With DFT (r2SCAN), we obtain for the 24 Zn atoms in amorphous Ga-Zn mixed oxide with a molar Ga-to-Zn ratio of 2:1 (defect-free quenched configuration #5) (remark: not checked against measurements; a learned potential made the glass) an rms deviation of per-atom initial-state Zn 1s shifts from their mean of 0.26 eV, a minimum initial-state Zn 1s binding energy shift relative to the mean of -0.41 eV and a highest Zn 1s binding energy shift from the atoms' average in the initial-state approximation of 0.56 eV.